DFT results

Ta2MoSi (P42/mmc, tetragonal) / r2SCAN / density 12.74 g/cm³ / mean distance to the nearest neighbour 2.583 Å / lattice constant a 5.033 Å / lattice constant c 5.001 Å / mean distance from the Ta site to its 14 nearest neighbours 2.918 Å
Sn5GeSi2C2 (Cm) / r2SCAN / density 5.530 g/cm³ / mean distance to the nearest neighbour 2.285 Å / lattice constant a 20.54 Å / lattice constant b 3.973 Å / lattice constant c 5.707 Å / β of the conventional cell 105.8 °
MgScNi4 (F-43m, cubic) / r2SCAN / density 6.463 g/cm³ / mean distance to the nearest neighbour 2.528 Å / lattice constant a 6.786 Å / mean distance from the Sc site to its 16 nearest neighbours 2.846 Å
ScCu4Au (F-43m, cubic) / r2SCAN / density 9.996 g/cm³ / mean distance to the nearest neighbour 2.579 Å / lattice constant a 6.908 Å / mean distance from the Cu site to its 6 nearest neighbours 2.442 Å
Zr2InZn6 (P6/mmm, hexagonal) / r2SCAN / density 7.354 g/cm³ / mean distance to the nearest neighbour 2.634 Å / lattice constant a 7.538 Å / lattice constant c 3.164 Å / mean distance from the In site to its 14 nearest neighbours 3.014 Å
NbGaN2 (P3m1, trigonal) / PBEsol / density 6.404 g/cm³ / mean distance to the nearest neighbour 1.982 Å / lattice constant a 3.173 Å / lattice constant c 5.669 Å / mean distance from the Ga site to its 4 nearest neighbours 1.951 Å
Ba2MgS3 (P-3m1, trigonal) / r2SCAN / density 4.004 g/cm³ / mean distance to the nearest neighbour 2.964 Å / lattice constant a 4.245 Å / lattice constant c 10.50 Å / mean distance from the Ba site to its 6 nearest neighbours 3.135 Å
TaNb3C2Se4 (Cm, monoclinic) / r2SCAN+D3(BJ) / density 7.672 g/cm³ / mean distance to the nearest neighbour 2.383 Å / lattice constant a 18.22 Å / lattice constant b 3.319 Å / lattice constant c 5.756 Å / β of the conventional cell 95.97 °
Al2Ga2SnSb2Te (C2) / r2SCAN / density 4.777 g/cm³ / mean distance to the nearest neighbour 2.648 Å / lattice constant a 13.84 Å / lattice constant b 6.181 Å / lattice constant c 6.183 Å / β of the conventional cell 116.1 °
Ta2HfW3 (Cmmm) / r2SCAN / density 17.52 g/cm³ / mean distance to the nearest neighbour 2.770 Å / lattice constant a 3.250 Å / lattice constant b 4.665 Å / lattice constant c 13.65 Å / mean distance from the Hf site to its 8 nearest neighbours 2.857 Å
CsRbBr2 (P-6m2, hexagonal), m/n superlattice, m = 3, n = 3 / r2SCAN / density 3.498 g/cm³ / mean distance to the nearest neighbour 3.550 Å / lattice constant a 4.875 Å / lattice constant c 26.16 Å / mean distance from Cs to its 6 nearest neighbours 3.619 Å / mean distance from Rb to its 6 nearest neighbours 3.503 Å
Ba3BeN2S (P4/mmm, tetragonal) / HSE06 / density 4.709 g/cm³ / mean distance to the nearest neighbour 2.375 Å / lattice constant a 4.222 Å / lattice constant c 9.516 Å / mean distance from the S site to its 6 nearest neighbours 2.995 Å